Computed values

PtRh (P4/mmm) by DFT (LDA) (remark: doubtful) → mean Fermi velocity 4.044 10⁵ m/s
cubic GaSc₂Au (Fm-3m, #225) by r²SCAN+SOC (remark: doubtful) → mean Fermi velocity 3.989 10⁵ m/s